- a-InGaZnO4 functionalized with OH at 6.9 groups/nm², surface O atom (bonded to H and Ga, and to Si of the adsorbate; donating an H bond to O; 0.4 Å above the adsorbate-free surface's top heavy atom) beside intact adsorbed SiH2Cl2, coverage 0.86 per nm²: r2SCAN on r2SCAN+rVV10 geometries (remark: one small patch, and a learned potential made the glass; the surface is metastable, as it has a lower form; at best metastable, as a reacted form is lower) ground-state QTAIM charge of O -1.42 e, net Bader charge of the core-ionized oxygen atom, core-hole charge included -0.88 e